Simulation summary

Task: estimate the transition-state theory on ωB97M-V//PBE0-D3(BJ) result for the gas-phase reaction TaCl4(NHMe) → TaHCl4 + HN=CH2 (remark: not checked against measurements; the saddle lies below the separated products).
Answer: log10 of the high-pressure rate constant in s⁻¹ (400 °C) -1.2

Q: What does transition-state theory on CCSD(T)//PBE0-D3(BJ) give for the gas-phase reaction NiHBr → Ni + HBr (remark: not checked against measurements; the saddle lies below the separated products; a ground state's spin is unsure; the program warned about an electronic state)?
A: The log10 of the high-pressure rate constant in s⁻¹ (200 °C) is -6.5, the log10 of the high-pressure rate constant in s⁻¹ (300 °C) is -3.1 and the log10 of the high-pressure rate constant in s⁻¹ (400 °C) is -0.6.